At the HSE06 on r²SCAN geometries level, an O atom (bonded to 3 In and 1 Zn; 2.64 Å from the defect) at interstitial H (charge -1; as H on metal; nearest metals Ga at 1.6 Å, Zn at 2.0 Å, Ga at 2.6 Å, Zn at 3.1 Å and In at 3.2 Å) in amorphous InGaZnO4 of low density (5.53 g/cm³) (remark: such values missed their lab check; a learned potential made the glass; usually not the lowest form at this charge) shows a NQCC C_Q for ¹⁷O of 2.75 MHz.